Crystal & Symmetry & System & Functional & Remark & Theoretical band gap [eV] \\
\hline
Pb5CdS6 (10-10) surface & P-3m1 & 3.6 Å slab & HISS+SOC & - & 1.6 \\
RbSb2Se4 & P-1 & - & PBEsol & doubtful: it relaxed to a cell whose proportions differ from the given one's by over 8% & 0.8 \\